DFT results

formula; symmetry; case; theory; remark; result
monoclinic CuAg3Cd2Ge2Te8; C2; -; TM; doubtful: it includes the strain energy of another functional's geometry; formation energy referenced to the I-42m phases of Cu2CdGeTe4 and Ag2CdGeTe4 1.891 meV/atom
tetragonal SrNi2Si2N; I4/mmm; -; r2SCAN+SOC; -; electronic density of states near the Fermi level (within about 0.4 eV) 0.343 states/eV per atom
hexagonal titanium niobium nitride TiNb2N3(11-20); P-6m2; 7.3 Å film; PBEsol; -; electronic density of states near the Fermi level (within about 0.2 eV) 0.495 states/eV per atom
hexagonal Rh-Zn-Ga compound RhZn2Ga(0001); P6_3/mmc; 11.9 Å film; GAM; -; electronic density of states near the Fermi level (within about 0.2 eV) 0.490 states/eV per atom
CdHg4SeTe4; P1; -; LDA; doubtful: it includes the strain energy of another functional's geometry; formation energy referenced to the I-4 phases of Cd5SeTe4 and Hg5SeTe4 0.964 meV/atom
trigonal Co-Al compound CoAl5(10-10); P-3m1; 9.7 Å film; LDA; -; net magnetic moment μ 0.00 Bohr magnetons per atom
orthorhombic cesium praseodymium cadmium selenide CsPrCdSe3; Cmcm; -; PBEsol; -; E_f -1.34 eV/atom
Ni4Zn3Ge; Fmmm; -; r2SCAN; -; "length of lattice vector a 5.436 Å; length of lattice vector b 5.438 Å; unit-cell edge length c 12.72 Å; density ρ 8.899 g/cm^3; mean nearest-neighbor separation 2.476 Å; average distance between Zn and its 12 nearest neighbours 2.575 Å"
tetragonal Ta-Pt compound TaPt4(100); I4/m; 12.5 Å film; r2SCAN; -; electronic density of states near the Fermi level (within about 0.2 eV) 0.672 states/eV per atom
hexagonal zirconium telluride ZrTe; P-6m2; Sr_{Zr} center, 1 in 18; PET-OMAD-S (machine-learned potential); -; substitution energy E_sub 0.09 eV
rhombohedral U2S3OCl4; R3m; -; MACE-MPA-0+D3(BJ) (machine-learned potential); doubtful: the cell and its end members may not have kept one structure; formation energy referenced to the R-3m phases of UO2Cl2 and US2Cl2 9.437 meV/atom
tetragonal Cu-Al compound CuAl3; I4/mmm; Cd_{Al} center (site 1 of 2), 1 in 24; PBEsol; -; substitution energy E_sub 0.44 eV
beta-Ti3Au; Pm-3n; -; HSE06; doubtful: the average over energy may be far from the value at the Fermi level itself, and can even change the other way; electronic density of states near the Fermi level (within about 0.4 eV) 0.620 states/eV per atom
orthorhombic magnesium zinc selenide MgZnSe2(100); Pmn2_1; 4.1 Å film; HSEsol; -; conduction band minimum below the vacuum level 3.08 eV
Pd2Si; P31m; -; HSE12; -; electronic density of states near the Fermi level (within about 0.4 eV) 0.163 states/eV per atom
Fe-Pt-Ni compound Fe3PtNi2; -; (110) film, about 7 Å thick (on the ordered crystal's own axes), with Ru for the outermost Fe; HISS; -; computed VBM–CBM gap 0.00 eV